Simulation summary

When a Ge atom (bonded to 1 H at 1.52 Å, 2 Si at 2.35 to 2.41 Å and 1 Ge at 2.42 Å; 1.4 Å into the Si0.75Ge0.25 from the interface) in a stack of SiO2 on relaxed Si0.75Ge0.25(001) is calculated with PBEsol ΔSCF on HSE06 geometries (remark: atoms' shifts narrowly missed their lab check; one small model of the interface; the alloy is an ordered stand-in), the Ge 2p CLS vs. mean BE inside Si0.75Ge0.25 is -0.17 eV, the initial-state ΔBE(Ge 2p) vs. mean line in the Si0.75Ge0.25 interior is -0.31 eV and the core-hole screening contribution to the Ge 2p shift with respect to the average line in the interior of the Si0.75Ge0.25 is 0.14 eV.
When C on Al's site next to a vacancy of O in alpha-Al2O3 [R-3c] (charge 0, spin 1/2, about C1 symmetry, nucleus: O with 1 C at 1.47 Å and 3 Al at 1.94 to 2.13 Å, 1.47 Å from the atom with the most spin) is calculated with r2SCAN on HSE06 geometries (remark: this charge is never the stable one), the nuclear quadrupole coupling constant of ¹⁷O is -8.73 MHz and the N↑ − N↓ in the atom's Voronoi cell is 0.043 electrons.
When a free-standing (112) film of 8 cation layers cut from tetragonal (P42/nmc) HfO2 (indexed on a 3.6 × 3.6 × 5.2 Å cell, at -1.5% biaxial strain, bare) is calculated with r2SCAN+rVV10 (remark: not checked against measurements; it may have no barrier to the lower form; only metastable; the k-mesh can miss a band edge), the E_vac − E_CBM(bulk) averaged over both faces is 2.14 eV.
When a pair of neutral C and Cl atoms in vacuum (for the lowest-energy unrestricted determinant found) is calculated with scalar-relativistic r2SCAN, the expectation value of S² at a separation of 1.4 Å is 0.76.
When a C atom (in C3H9OSi; bonded to 3 H and Si; one of 2 alike) of the adsorbed product of the step O-SiMe3* + H2O2 → O-SiMe2(OMe)* + H2O (earlier: SiMe3(NMe2) binds at O-H and loses NMe2 as HNMe2) on α-cristobalite SiO2(101) with 4.9 single silanols per nm² (coverage 0.61 per nm²) is calculated with PBEsol ΔSCF on r2SCAN+rVV10 geometries (remark: not checked against measurements; the product may have lower forms), the shift in carbon 1s binding energy from its value for C bonded to 3 H and one Si in N,N-dimethyltrimethylsilylamine vapour is 0.13 eV.
When hexagonal AlN [P63mc] (hexagonal wurtzite, stretched by the same strain along both axes in (0001), thickness unconstrained) is calculated with HSE06 on r2SCAN geometries (remark: on a coarse k-mesh that may miss the band edges), the band gap at the r2SCAN maximum stress is 4.12 eV.
When the adsorbed product of the step N2H4 → NH2* + NH2* (N2H4 dissociates at its N-N bond) on pristine Ru(0001) (surface concentration Γ = 0.99 nm⁻²) is calculated with r2SCAN on r2SCAN+rVV10 geometries (remark: the product may have lower forms), the work function of the adsorbate-covered surface is 4.20 eV.
When a pair of neutral P and Sn atoms in vacuum (lowest-energy electronic solution found, vs. two non-interacting atoms) is calculated with scalar-relativistic r2SCAN (remark: not checked against measurements), the V(r = 2 Å) is -1.962 eV and the V(r = 2.2 Å) is -2.704 eV.
We ran r2SCAN+rVV10 on Mn-doped, O-deficient tetragonal Hf0.5Zr0.5O2 (P42/nmc) with Mn on 9.38% of cation sites and compensating vacancies on 4.69% of O sites (unstressed, disorder represented by a single Zr15Hf14Mn3O61 quasirandom cell) (remark: the tetragonal cell is distorted, and is tetragonal only on average; an electronic state is unsure) and found that its effective CN of Mn is 5.5, its average bond length lav of Mn is 2.203 Å, its effective CN of Hf is 6.7, its average bond length lav of Hf is 2.130 Å, its effective CN of Zr is 6.8 and its average bond length lav of Zr is 2.153 Å.
When the gas-phase reaction Ru(dmbd)(CO)2 + C6H5OH → RuH(OC6H5)(dmbd)(CO)2 (second reactant: a molecular model of a phenolic hydroxyl; surface modeled: an oxidised carbon mask, or a resist; dmbd: 2,3-dimethylbutadiene) is calculated with PBE0-D3(BJ)//ωB97X-D3(BJ) (remark: not checked against measurements; part of the path wasn't followed, so the barrier may be higher), the 298 K activation enthalpy for the singlet channel measured from the separated-reactant asymptote is 75.3 kJ mol⁻¹.
When the reaction TiI* + H* → Ti* + HI* on Si-terminated TiSi(210) (axes b < c < a) is calculated with harmonic transition-state theory on optB88-vdW//rev-vdW-DF2 (remark: the same calculation in rev-vdW-DF2 missed its lab check on barriers; probably too high; no saddle, and the path may rise further), the log10 of the forward rate constant in s⁻¹ at 200 °C, per site at unit coverages is -10.6, the log10 of the forward rate constant in s⁻¹ at 300 °C, per site at unit coverages is -6.2, the log10 of the forward rate constant in s⁻¹ at 400 °C, per site at unit coverages is -3.1 and the log10 of the reverse rate coefficient in s⁻¹ per surface site at 300 °C, for unit coverages of the reacting species is 12.4.
When the N_O defect in amorphous InGaZnO4 with a low mass density of 5.24 g cm⁻³ (at an O site with original bond lengths of 1.81 and 1.85 Å (Ga–O) and 2.01 Å (Zn–O), EF at the CBM, relative to ½N2 and ½O2) is calculated with HSE06 (relaxed in HSE06) (remark: a learned potential made the glass; not checked against measurements, and a related check on crystals missed; one site in one model; may include the glass's own relaxation; includes a lasting rearrangement of the glass), the defect formation energy E^f[X^q] for q = -1 is 3.93 eV.